DFT results

Crystal & Symmetry & System & Functional & Remark & Result \\
\hline
CuFeSe$_2$ & P-4m2, #115 & temperature: 300 & Boltzmann equation in r²SCAN & without scattering by spins & isotropic average of the lattice thermal conductivity tensor at 300 K (Boltzmann transport, r2SCAN meta-GGA) 8.35 W/m·K; lattice contribution to the thermal conductivity along the least conducting axis at 300 K, calculated by solving the BTE with the r²SCAN functional 7.59 W/m·K; κ$_{ph}$ anisotropy ratio (max/min, 300 K, r2SCAN-BTE) 1.15 \\
(11-1) TlGaAlI$_3$ surface & P2$_1$/m, #11 & - & r²SCAN+rVV10 & perhaps lowered by a distortion & surface energy 0.26 J/m² \\
RbBa$_3$O$_2$ & P2$_1$/m, #11 & - & r²SCAN, from the optical spectrum & - & Drude plasma energy ħω_p 1.55 eV \\
(211) MgHfGa$_2$ surface & P4/mmm, #123 & - & GGA-PBEsol & - & electron work function 3.85 eV \\
Cd$_2$SbAs$_3$ & C2, #5 & gap: HSE06, wavelength: 365, period: 100, width: 30, height: 150 & an index that was given by hand & with an index that was given by hand & pass-axis transmittance of the wire grid at 365 nm 58 %; optical constant n of the film at a wavelength of 365 nm 4.00; k$_{film}$(365 nm) 2.44 \\
LuSi$_3$O & P-3m1, #164 & - & r²SCAN+rVV10 & - & density ρ 5.19 g/cm^3; decomposition energy ΔE$_d$ (compound minus competing phases) 18 meV atom⁻¹; crystal binding energy relative to isolated atoms 5.78 eV per atom \\
ScIrSeS$_2$ & Pnma, #62 & - & r²SCAN & - & G 64 GPa; tensile modulus 161 GPa \\
PaReCo & Imma, #74 & - & r²SCAN & - & formation energy per atom -0.14 eV per atom \\
NaBiCl$_4$ & P2$_1$/c, #14 & - & r²SCAN & - & net spin moment 0.00 μB/atom \\
Nb$_6$InSi & F4$_1$32, #210 & - & isotropic Eliashberg theory in r²SCAN & - & superconducting critical temperature T$_c$ from the isotropic Eliashberg equations 21.9 K \\
(102) HgGaAlSiAs$_4$ surface & I-4, #82 & - & r²SCAN & - & surface energy 0.67 J/m² \\
Cs$_3$CuSiPoTe$_3$ & P2$_1$2$_1$2$_1$, #19 & - & HSE & - & calculated electronic band gap 2.03 eV \\
Ba$_3$LaPd$_3$Si$_{20}$ & Pm-3n, #223 & - & Meep, on r²SCAN & - & wire-grid polarizer extinction ratio at 365 nm 39.9 dB; pass-axis transmittance of the wire grid at 365 nm 63 % \\
(331) CsVN$_2$ surface & Fd-3m, #227 & - & r²SCAN & - & surface energy 1.31 J/m² \\
(210) CdTeSe surface & P2$_1$3, #198 & - & r²SCAN & - & surface energy 0.26 J/m² \\
In$_3$AsS$_3$ & Cm, #8 & temperature: 300, grain: 50 & Boltzmann equation in PET-MAD, on a structure that the potential relaxed and DFT didn't & - & direction-averaged κ$_L$ for 50 nm grains at 300 K from the phonon BTE with an MLIP 2.06 W/m·K \\